Compound, System, Functional, Remark, Result
isolated system of one neutral helium atom and one neutral cobalt atom, "lowest state found, E(AB) − E(A) − E(B)", scalar-relativistic Hartree-Fock, not checked against measurements, E_int at R = 0.05 Å 10728.0 eV; E_int at R = 0.07 Å 6764.8 eV; E_int at R = 0.1 Å 3988.8 eV; E_int at R = 0.125 Å 2805.4 eV; E_int at R = 0.15 Å 2071.0 eV; E_int at R = 0.2 Å 1221.3 eV
an isolated pair of neutral Ne and Br atoms, "lowest electronic state found, relative to the separate atoms", scalar-relativistic MP2, not checked against measurements, E_int at R = 0.45 Å 972.7 eV; E_int at R = 0.5 Å 724.6 eV; E_int at R = 0.6 Å 425.4 eV; E_int at R = 0.7 Å 252.4 eV; E_int at R = 0.8 Å 149.3 eV; E_int at R = 0.9 Å 90.09 eV
isolated system of one neutral niobium atom and one neutral palladium atom, "lowest state found, E(AB) − E(A) − E(B)", scalar-relativistic ωB97M-V, not checked against measurements, E_int at R = 0.3 Å 11100.7 eV; E_int at R = 0.35 Å 7611.2 eV; E_int at R = 0.4 Å 5305.8 eV; E_int at R = 0.45 Å 3739.7 eV; E_int at R = 0.5 Å 2724.1 eV; E_int at R = 0.6 Å 1553.6 eV
isolated system of one neutral titanium atom and one neutral cadmium atom, "lowest state found, E(AB) − E(A) − E(B)", scalar-relativistic Hartree-Fock, not checked against measurements, E_int at R = 0.7 Å 578.1 eV; E_int at R = 0.8 Å 345.6 eV; E_int at R = 0.9 Å 217.7 eV; E_int at R = 1 Å 142.5 eV; E_int at R = 1.1 Å 95.70 eV; E_int at R = 1.2 Å 65.48 eV
isolated system of one neutral helium atom and one neutral hafnium atom, "lowest state found, E(AB) − E(A) − E(B)", scalar-relativistic r2SCAN, "not checked against measurements; lacks spin-orbit coupling, which matters here", E_int at R = 2 Å 0.487 eV; E_int at R = 2.2 Å 0.343 eV; E_int at R = 2.4 Å 0.258 eV; E_int at R = 2.6 Å 0.199 eV; E_int at R = 2.8 Å 0.156 eV; E_int at R = 3 Å 0.123 eV
system of two uncharged As atoms in free space, "lowest state found, E(AB) − E(A) − E(B)", scalar-relativistic ωB97M-V, not checked against measurements, E_int at R = 1.2 Å 46.32 eV; E_int at R = 1.3 Å 28.51 eV; E_int at R = 1.4 Å 16.58 eV; E_int at R = 1.5 Å 8.614 eV; E_int at R = 1.6 Å 3.377 eV; E_int at R = 1.8 Å -1.967 eV
isolated system of one neutral bromine atom and one neutral barium atom, "lowest state found, E(AB) − E(A) − E(B)", scalar-relativistic CCSD(T), not checked against measurements, E_int at R = 1.1 Å 172.0 eV; E_int at R = 1.2 Å 119.9 eV; E_int at R = 1.3 Å 83.89 eV; E_int at R = 1.5 Å 41.01 eV; E_int at R = 1.6 Å 28.18 eV; E_int at R = 1.8 Å 12.38 eV
isolated system of one neutral potassium atom and one neutral iridium atom, "lowest state found, E(AB) − E(A) − E(B)", scalar-relativistic r2SCAN, "not checked against measurements; lacks spin-orbit coupling, which matters here", E_int at R = 1 Å 139.3 eV; E_int at R = 1.1 Å 86.98 eV; E_int at R = 1.2 Å 54.58 eV; E_int at R = 1.3 Å 33.95 eV; E_int at R = 1.4 Å 20.69 eV; E_int at R = 1.5 Å 12.24 eV
isolated system of one neutral bromine atom and one neutral indium atom, "lowest state found, E(AB) − E(A) − E(B)", scalar-relativistic PBE0, not checked against measurements, E_int at R = 1.3 Å 53.07 eV; E_int at R = 1.4 Å 34.55 eV; E_int at R = 1.5 Å 22.00 eV; E_int at R = 1.6 Å 13.39 eV; E_int at R = 1.8 Å 3.387 eV; E_int at R = 2 Å -1.256 eV
isolated system of one neutral bromine atom and one neutral gold atom, "lowest state found, E(AB) − E(A) − E(B)", scalar-relativistic LDA, not checked against measurements, E_int at R = 0.8 Å 593.9 eV; E_int at R = 0.9 Å 362.5 eV; E_int at R = 1 Å 222.2 eV; E_int at R = 1.1 Å 137.1 eV; E_int at R = 1.2 Å 85.02 eV; E_int at R = 1.3 Å 52.54 eV
isolated system of one neutral vanadium atom and one neutral manganese atom, "lowest state found, E(AB) − E(A) − E(B)", scalar-relativistic ωB97M-V, not checked against measurements, E_int at R = 1.1 Å 25.95 eV; E_int at R = 1.2 Å 13.29 eV; E_int at R = 1.3 Å 6.506 eV; E_int at R = 1.4 Å 3.281 eV; E_int at R = 1.5 Å 1.742 eV; E_int at R = 1.6 Å 0.957 eV
an isolated pair of neutral Mg and La atoms, "lowest electronic state found, relative to the separate atoms", scalar-relativistic CCSD(T), not checked against measurements, E_int at R = 0.25 Å 7195.0 eV; E_int at R = 0.3 Å 4786.5 eV; E_int at R = 0.35 Å 3290.1 eV; E_int at R = 0.4 Å 2308.4 eV; E_int at R = 0.45 Å 1666.8 eV; E_int at R = 0.5 Å 1240.4 eV
an isolated pair of neutral Ge and Cs atoms, "lowest electronic state found, relative to the separate atoms", scalar-relativistic Hartree-Fock, not checked against measurements, E_int at R = 2.2 Å 3.635 eV; E_int at R = 2.4 Å 1.912 eV; E_int at R = 2.6 Å 0.458 eV; E_int at R = 2.8 Å -0.412 eV
an isolated pair of neutral Ga and Cs atoms, "lowest electronic state found, relative to the separate atoms", scalar-relativistic ωB97M-V, not checked against measurements, E_int at R = 1.3 Å 59.35 eV; E_int at R = 1.4 Å 41.43 eV; E_int at R = 1.5 Å 29.07 eV; E_int at R = 1.6 Å 20.49 eV; E_int at R = 1.8 Å 10.28 eV; E_int at R = 2 Å 5.124 eV
isolated system of one neutral sodium atom and one neutral hafnium atom, "lowest state found, E(AB) − E(A) − E(B)", scalar-relativistic PBE0, not checked against measurements, E_int at R = 0.6 Å 625.6 eV; E_int at R = 0.7 Å 357.7 eV; E_int at R = 0.8 Å 217.1 eV
an isolated pair of neutral Te and Ba atoms, "lowest electronic state found, relative to the separate atoms", scalar-relativistic r2SCAN, not checked against measurements, E_int at R = 0.35 Å 10307.0 eV; E_int at R = 0.4 Å 7185.9 eV; E_int at R = 0.45 Å 5147.1 eV; E_int at R = 0.5 Å 3774.7 eV; E_int at R = 0.6 Å 2079.8 eV; E_int at R = 0.7 Å 1252.4 eV
an isolated pair of neutral C and Re atoms, "lowest electronic state found, relative to the separate atoms", scalar-relativistic Hartree-Fock, not checked against measurements, E_int at R = 0.5 Å 687.0 eV; E_int at R = 0.6 Å 382.9 eV; E_int at R = 0.7 Å 219.7 eV
isolated system of one neutral neon atom and one neutral selenium atom, "lowest state found, E(AB) − E(A) − E(B)", scalar-relativistic LDA, not checked against measurements, E_int at R = 1 Å 50.09 eV; E_int at R = 1.1 Å 30.65 eV; E_int at R = 1.2 Å 19.11 eV; E_int at R = 1.3 Å 12.14 eV; E_int at R = 1.4 Å 7.852 eV; E_int at R = 1.5 Å 5.185 eV
isolated system of one neutral tantalum atom and one neutral bismuth atom, "lowest state found, E(AB) − E(A) − E(B)", scalar-relativistic LDA, not checked against measurements, E_int at R = 1 Å 347.8 eV; E_int at R = 1.1 Å 223.6 eV
isolated system of one neutral niobium atom and one neutral rhodium atom, "lowest state found, E(AB) − E(A) − E(B)", scalar-relativistic PBE0, not checked against measurements, E_int at R = 0.7 Å 897.0 eV; E_int at R = 0.8 Å 527.4 eV; E_int at R = 0.9 Å 307.7 eV; E_int at R = 1 Å 181.7 eV; E_int at R = 1.1 Å 108.5 eV; E_int at R = 1.2 Å 64.16 eV
an isolated pair of neutral Zr and Cd atoms, "lowest electronic state found, relative to the separate atoms", scalar-relativistic PBE0, not checked against measurements, E_int at R = 0.3 Å 11266.4 eV; E_int at R = 0.35 Å 7737.7 eV; E_int at R = 0.4 Å 5369.1 eV; E_int at R = 0.45 Å 3799.0 eV; E_int at R = 0.5 Å 2780.6 eV; E_int at R = 0.6 Å 1597.8 eV
isolated system of one neutral silicon atom and one neutral selenium atom, "lowest state found, E(AB) − E(A) − E(B)", scalar-relativistic r2SCAN, not checked against measurements, E_int at R = 1.1 Å 53.48 eV; E_int at R = 1.2 Å 34.12 eV; E_int at R = 1.3 Å 20.42 eV; E_int at R = 1.4 Å 10.85 eV; E_int at R = 1.5 Å 4.347 eV; E_int at R = 1.6 Å 0.055 eV
isolated system of one neutral zinc atom and one neutral iridium atom, "lowest state found, E(AB) − E(A) − E(B)", scalar-relativistic CCSD(T), "not checked against measurements; lacks spin-orbit coupling, which matters here", E_int at R = 2.2 Å -0.561 eV
isolated system of one neutral scandium atom and one neutral copper atom, "lowest state found, E(AB) − E(A) − E(B)", scalar-relativistic LDA, not checked against measurements, E_int at R = 0.5 Å 1092.9 eV; E_int at R = 0.6 Å 562.7 eV; E_int at R = 0.7 Å 311.1 eV; E_int at R = 0.8 Å 183.6 eV; E_int at R = 0.9 Å 112.6 eV; E_int at R = 1 Å 69.60 eV
isolated system of one neutral cobalt atom and one neutral rubidium atom, "lowest state found, E(AB) − E(A) − E(B)", scalar-relativistic CCSD(T), not checked against measurements, E_int at R = 2.4 Å -0.207 eV
an isolated pair of neutral As and Se atoms, "lowest electronic state found, relative to the separate atoms", scalar-relativistic MP2, not checked against measurements, E_int at R = 1.3 Å 31.92 eV; E_int at R = 1.4 Å 19.11 eV; E_int at R = 1.5 Å 10.53 eV; E_int at R = 1.6 Å 4.874 eV; E_int at R = 1.8 Å -1.024 eV; E_int at R = 2 Å -2.774 eV
isolated system of one neutral helium atom and one neutral platinum atom, "lowest state found, E(AB) − E(A) − E(B)", scalar-relativistic PBE0, "not checked against measurements; lacks spin-orbit coupling, which matters here", E_int at R = 2 Å 0.306 eV; E_int at R = 2.2 Å 0.175 eV; E_int at R = 2.4 Å 0.101 eV; E_int at R = 2.6 Å 0.056 eV
an isolated pair of neutral Zr atoms, "lowest electronic state found, relative to the separate atoms", scalar-relativistic CCSD(T), not checked against measurements, E_int at R = 0.3 Å 9837.8 eV; E_int at R = 0.5 Å 2389.3 eV; E_int at R = 0.6 Å 1315.3 eV; E_int at R = 0.7 Å 790.0 eV; E_int at R = 0.8 Å 494.7 eV; E_int at R = 0.9 Å 312.4 eV
isolated system of one neutral chlorine atom and one neutral krypton atom, "lowest state found, E(AB) − E(A) − E(B)", scalar-relativistic PBE0, not checked against measurements, E_int at R = 0.5 Å 1200.4 eV; E_int at R = 0.6 Å 676.6 eV; E_int at R = 0.7 Å 418.5 eV; E_int at R = 0.8 Å 275.4 eV; E_int at R = 0.9 Å 185.4 eV; E_int at R = 1 Å 124.7 eV
isolated system of one neutral selenium atom and one neutral lanthanum atom, "lowest state found, E(AB) − E(A) − E(B)", scalar-relativistic MP2, "not checked against measurements; less sure, as one determinant describes the pair poorly", E_int at R = 0.7 Å 920.9 eV; E_int at R = 1.5 Å 31.10 eV
isolated system of one neutral carbon atom and one neutral tungsten atom, "lowest state found, E(AB) − E(A) − E(B)", scalar-relativistic CCSD(T), not checked against measurements, E_int at R = 0.2 Å 7054.9 eV; E_int at R = 0.25 Å 4295.9 eV; E_int at R = 0.3 Å 2800.7 eV; E_int at R = 0.35 Å 1890.2 eV; E_int at R = 0.4 Å 1306.8 eV; E_int at R = 0.45 Å 926.9 eV
an isolated pair of neutral Sn and Ba atoms, "lowest electronic state found, relative to the separate atoms", scalar-relativistic PBE0, not checked against measurements, E_int at R = 0.35 Å 9968.8 eV; E_int at R = 0.4 Å 6975.1 eV; E_int at R = 0.45 Å 5004.0 eV; E_int at R = 0.5 Å 3684.7 eV; E_int at R = 0.6 Å 2046.3 eV; E_int at R = 0.7 Å 1216.3 eV